First-principles data

Cu₂RhHf(110) [I4/mmm] by r2SCAN+rVV10 => specific surface energy 2.46 J/m^2
HfZn2Ge [P4/mmm], (110) surface by r2SCAN => specific surface energy 1.28 J/m^2
InKSb₄(001) [Pnma] by r2SCAN+rVV10 => specific surface energy 0.50 J/m^2
Au₆Cu₅(123) [Immm] by LDA => specific surface energy 1.33 J/m^2
NbLiTeO₆(011̄5) [R3] by r2SCAN => specific surface energy 1.17 J/m^2
Ni₂Co₃Y(303̄1) [P6/mmm] by r2SCAN => specific surface energy 2.05 J/m^2
orthorhombic Mo₃Y₂O₁₂(100) [Pbcn] by r2SCAN => specific surface energy 0.38 J/m^2
IrNiHf₄(211) [I422] by r2SCAN => specific surface energy 1.97 J/m^2